Computed values

DFT-r2SCAN predicts that a Ga atom (bonded to 4 O at 1.83 to 1.90 Å) (the higher in coupling of 2 such) in a-InGaZnO4 at a low density of 4.75 g/cm³ (defect-free, quenched sample 3) (remark: such values missed their lab check; a learned potential made the glass; the sign means little, as η is near 1) has a ⁷¹Ga C_Q of -17.6 MHz and an electric field gradient asymmetry parameter of 0.95.
harmonic transition-state theory on rev-vdW-DF2 predicts that the reaction Ir(cyclo[C(CHCH3)CHCHCHCH])* → Ir* + cyclo[C(CHCH3)CHCHCHCH]* on Ir(111) precovered with 5.8 O per nm² (1.03 nm² cell) (remark: this method missed its lab check on clean surfaces' barriers; the path may rise further; only an estimate, as no saddle converged) has a decadic logarithm of the forward rate coefficient in s⁻¹ at 200 °C of -6.4, a decadic logarithm of the forward rate coefficient in s⁻¹ at 300 °C of -3.5, a decadic logarithm of the forward rate coefficient in s⁻¹ at 400 °C of -1.5 and a log10 of the reverse rate constant in s⁻¹ at 300 °C, per site at unit coverages of -4.0.
scalar-relativistic CCSD(T) predicts that a pair of neutral Rb and I atoms in vacuum (lowest electronic state found, head-on collision, by centre-of-mass energy) (remark: not checked against measurements) has a minimum interatomic separation R_min in a collision at 1000 eV of 0.699 Å and a minimum interatomic separation R_min in a collision at 3000 eV of 0.4903 Å.
PBEsol on r²SCAN+rVV10 geometries gives a TiO2/SiO2 superlattice (rutile phase, (101) stacking) (2 and 2 cation planes in turn, stress-free, space group P21/c, the ideal rutile cell's axes) (remark: not checked against measurements) a mean Born dynamical charge of oxygen in the a direction of -2.36 e, an average Born dynamical charge of O along b of -2.48 e and an average c-axis Born charge of oxygen of -2.68 e.
ωB97M-V/SMD//B3LYP-D4 gives the aqueous cleavage of the Si-O bond of Si(OH)3-OPO(OH)2 (a cluster model of phosphosilicate glass) by H3PO4 (3 further explicit waters, etchant at 1 mol/L, associative path) (remark: this method missed its lab check) a Gibbs free energy barrier at 25 °C (largest rise from the reactants or any preceding minimum) of 27.2 kJ mol⁻¹, a log10 of the per-bond transition state theory rate in s⁻¹ at 25 °C in 1 M etchant of 8.0 and a log k2 (Eyring, per bond, k2 in M⁻¹ s⁻¹, 25 °C, infinite dilution) of 8.4.
DFT-r2SCAN predicts that an O atom (bonded to 3 In and 1 Ga at 1.98 to 2.17 Å) in amorphous oxide with a metal composition of In:Ga:Zn = 3:1:2 (defect-free, quenched sample 4) (remark: such values missed their lab check; a learned potential made the glass) has an electric quadrupole coupling constant C_Q of the O-17 nucleus of 1.90 MHz and an electric field gradient asymmetry parameter of 0.61.
transition-state theory on r²SCAN+rVV10 predicts that the reaction Si-CH3 + H2S → Si-SH + CH4 of one molecule with one Si-CH3 bond in hydrogenated amorphous silicon carbonitride (SiCN:H) with 39% H (modelled as Si36N22C28H54) (at one 1.86 Å bond picked as typical, with the attacked Si bonded to 2 N and 2 C, and the leaving C to 3 H and 1 Si at angles of 110°, 111° and 112° to the bond) (remark: not checked against measurements; the glass is a bond-switching model; may be several orders of magnitude too high; no tunnelling or back reaction) has a log₁₀ of the elementary-step rate constant in s⁻¹ once the molecule has reached the bond, at 25 °C of -25.6 and a log10 of the reaction rate per bond in s⁻¹ at 25 °C, in equilibrium with the gas at 1 bar of -30.6.
r²SCAN on HSE06 geometries predicts that the point defect Ta_i in diamond cubic silicon (Fd-3m, #227) (charge +2, spin 3/2, about Td symmetry, nucleus: Si with 4 Si at 2.35 to 2.36 Å, 9.73 Å from the atom with the most spin, mean of 12 alike) (remark: sensitive to the k-mesh) has a Voronoi atomic spin population ρ of 0.003 electrons.
a mean-field microkinetic model on optB88-vdW//rev-vdW-DF2 (worse than guessing on published processes) predicts that thermal atomic layer deposition of Mo on Mo(110) from MoOF4 and Zn(C2H5)2, with MoOF4 dosed first (doses: 10 Pa for 2 s then 100 Pa for 10 s, with 5 s purges) (remark: this model missed its lab check; no growth of Mo, with solid C favoured; that may be false, as this functional puts deposition too far uphill) has a net Mo GPC at 100 °C of 0.00 atoms/nm², a net Mo GPC at 200 °C of 0.00 atoms/nm², a net Mo GPC at 300 °C of 0.00 atoms/nm² and a net Mo GPC at 400 °C of 0.00 atoms/nm².
HSE06 on r²SCAN geometries gives the intrinsic stacking fault on (111) in InP (F-43m) (under 2% compressive biaxial strain in the plane) a change in electron potential energy across the fault in the direction of the cation face of 0.021 eV.
DFT-r2SCAN predicts that Li_Ga-N_O in beta-gallium oxide (in its lowest form at each charge) (remark: its two charges lie on unlike sites or axes; not checked against measurements) has a (+2/+1) thermodynamic transition level above the valence band edge of 1.02 eV, a pressure coefficient of the (+2/+1) charge transition level with respect to the valence band edge of 10 meV/GPa and a pressure coefficient of the energy separation from the (+2/+1) level up to the CBM of 35 meV/GPa.
DFT-r2SCAN gives migration of the vanadium interstitial in m-hafnium oxide (path: the lowest for long-range travel along one line, charge +2) (remark: a rival form or path lies close; not checked against measurements) a ΔVm (> 0 if the migration barrier rises under compression) of 10.1 Å3.